When LiCrCl<sub>4</sub> [P2/c, No. 13] is calculated with DFT-PBE, the maximum on-site magnetic moment is 2.66 μB, the magnetization is 0.00 T and the energy of the lowest non-ferromagnetic order relative to the ferromagnetic state is -1 meV per magnetic atom.
We ran DFT-r2SCAN on BaSrMn<sub>3</sub>As<sub>4</sub> [Imm2, No. 44] and found that its maximum on-site magnetic moment is 3.91 μB, its magnetization is 0.00 T and its energy of the lowest non-ferromagnetic order relative to the ferromagnetic state is -446 meV per magnetic atom.